compound, case, functional, Si–P(leaving group) Wiberg bond index, IAO partial charge of the central Si [e], charge of the departing P atom in the intrinsic atomic orbital basis [e]
intermediate in the aqueous cleavage of the Si-P bond of SiH2(OH)-PH2 (a cluster model of phosphorus-doped silicon) by water, "3 further explicit waters, in pure water, associative path; at this point: adduct", ωB97M-V/SMD//B3LYP-D4, 0.87, 1.08, -0.24